Computed values

Crystal; Symmetry; Functional; Result
CoIn2; No. 70; GGA-PBE; total magnetic moment per atom 0.0 μB/atom
Mn2MoO4; No. 15; r2SCAN+U; total magnetic moment per atom 0.0 μB/atom
Fr2CuIr(CN)6; Fm-3m; r2SCAN+rVV10; total magnetic moment per atom 0.0 μB/atom
BeCo2O4; No. 62; r2SCAN+U; "D_calc 5.58 g/cm^3; decomposition energy ΔEd (compound minus competing phases) 8 meV/atom"